Formula  Method  Hole barrier from ZnWO4 into ZrO2 [eV]  Electron barrier from ZrO2 into ZnWO4 [eV]
P2/c ZnWO4(111) on P21/c ZrO2(11-1)  r2SCAN+rVV10 with HSE06 band edges  -0.16  -1.01